Task: estimate the r2SCAN meta-GGA result for Ta7C in C2/m.
Answer: formation energy -0.22 eV/atom